Calculations on an S atom (bonded to 3 O and C) of intact adsorbed MeSO3H on p(2×1)-O/Mo(110) (0.5 ML, threefold hollow) (adsorption density 0.89 nm⁻²) with r2SCAN on r2SCAN+rVV10 geometries (remark: at best metastable, as a reacted form is lower) yield a Bader effective charge of sulfur in the ground state of 3.17 e, a Bader atomic charge q(S) in the core-hole final state, hole charge counted of 2.27 e and a Bader electron gain ΔN of the adsorbate in response to core ionization (overestimates the transferred charge) of 0.38.

Calculations on S_O-O_i in beta-Ga2O3 (charge 0, on the O site with 3 Ga at 1.84 to 1.94 Å, atom: S with 1 O at 1.55 Å and 3 Ga at 2.25 to 2.30 Å, part of the defect) with r²SCAN yield a ground-state partial charge on sulfur from Bader analysis of 0.20 e.

Calculations on S on Ir's site at the coherent twin boundary on (111) in Ir in Fm-3m with r²SCAN yield a Q_Bader(S), site nearest the fault plane of -0.19 e, a d_min(S–X) at the site nearest the fault plane, X = any neighboring atom of 2.343 Å, a Bader charge of S far from the fault of -0.19 e, a S nearest-neighbour distance far from the fault plane of 2.344 Å and a relaxation volume at a bulk-like site far from the fault plane of 2.4 Å³.

Calculations on an S atom (bonded to H and C, and to Si of the surface) of intact adsorbed PhSH on dried a-SiO2 with strained, exposed Si atoms and 1.4 free OH groups per nm² (adsorption density 0.69 nm⁻²) with r2SCAN on r2SCAN+rVV10 geometries (remark: one small patch, and a learned potential made the glass; the surface is metastable, as it has a lower form) yield a Bader effective charge of sulfur in the ground state of -0.06 e, a Bader atomic charge q(S) in the core-hole final state, hole charge counted of -0.12 e and a Bader electron gain ΔN of the adsorbate in response to core ionization (overestimates the transferred charge) of 0.18.

With r²SCAN, we obtain for the H_i defect in 2H-WS2 (2H polytype, experimental lattice constants, charge state -1) a mean QTAIM charge q(S) of 2 atoms 4.5 Å from the centre of the defect of -0.70 e and a mean QTAIM charge q(S) of 2 atoms 5.4 Å from the centre of the defect of -0.70 e.

With r²SCAN, we obtain for F_O-S_O in zinc oxide ZnO (charge +1, atom: S with 4 Zn at 2.22 to 2.25 Å, part of the defect) a ground-state partial charge on sulfur from Bader analysis of -0.97 e.

Calculations on S_As at the (111) CTB in cubic indium arsenide InAs in No. 216 (rotation twin, q = +1) with r²SCAN yield a Q_Bader(S), site nearest the fault plane of -1.00 e, a d_min(S–X) at the site nearest the fault plane, X = any neighboring atom of 2.68 Å, a Bader charge of S far from the fault of -1.00 e and a S nearest-neighbour distance far from the fault plane of 2.681 Å.

With r2SCAN on r2SCAN+rVV10 geometries, we obtain for an S atom (in CH3O3S; bonded to 3 O and C) of the adsorbed product of the step OH* + MeSO3H → O3SMe* + H2O on hydroxylated monoclinic HfO2(-111), with 2.3 terminal OH and 2.3 bridging OH per nm² (coverage 0.76 per nm²) (remark: the product may have lower forms) a Bader effective charge of sulfur in the ground state of 3.22 e, a Bader atomic charge q(S) in the core-hole final state, hole charge counted of 2.39 e and a Bader electron gain ΔN of the adsorbate in response to core ionization (overestimates the transferred charge) of 0.16.

Calculations on an S atom (bonded to 2 O) of intact adsorbed SO2 on bare Si(100), with buckled dimers (p(2×2)) (coverage 0.85 per nm²) with r2SCAN on r2SCAN+rVV10 geometries yield a Bader effective charge of sulfur in the ground state of 1.09 e.

Calculations on an S atom (in F3S; bonded to 3 F, and to Co of the surface) of reacted SF6 (split into F3S (on Co) and 3 × F (on Si)) on pristine CoSi2(111) terminated by a complete Si–Co–Si triple layer (adsorption density 0.91 nm⁻²) with r2SCAN on r2SCAN+rVV10 geometries (remark: other products may be lower) yield a Bader effective charge of sulfur in the ground state of 2.04 e, a Bader atomic charge q(S) in the core-hole final state, hole charge counted of 1.32 e and a Bader electron gain ΔN of the adsorbate in response to core ionization (overestimates the transferred charge) of 1.13.

With r²SCAN, we obtain for the S_i defect in cubic intermetallic Al3Sc in No. 221 (ground-state configuration, S in 5-fold Al coordination, matrix Al forced out of lattice positions) a partial charge on sulfur from Bader analysis of -2.11 e and a QTAIM atomic basin volume of S of 23.0 Å³.

With r2SCAN on r2SCAN+rVV10 geometries, we obtain for an S atom (bonded to H and C, and to Ge of the surface) of intact adsorbed EtSH on bare (100)-oriented germanium surface with asymmetric dimers in a primitive (2×2) pattern (adsorption density 0.78 nm⁻²) a Bader effective charge of sulfur in the ground state of -0.04 e.